Q: What does HSE06 give for Na3Li2SbO5 (Cm)?
A: The average nearest-neighbor distance around Li (CN = 4) is 2.108 Å and the average nearest-neighbor distance around Na (CN = 4) is 2.253 Å.